Calculations on an In atom (bonded to 5 O; 3.39 Å from the defect) at an O vacancy holding one H (charge +1; as H on metal; the missing O was bonded to 1 In, 1 Ga and 2 Zn; nearest metals Zn at 1.6 Å, In at 2.2 Å, Zn at 2.6 Å, Ga at 3.1 Å and In at 3.4 Å) in melt-quenched amorphous InGaZnO4 (quench rate 270 K/ps) with HSE06 on r²SCAN geometries (remark: such values missed their lab check, which had only other elements; a learned potential made the glass; includes a lasting rearrangement of the glass; the sign means little, as η is near 1) yield an indium-115 quadrupolar coupling C_Q of -124 MHz.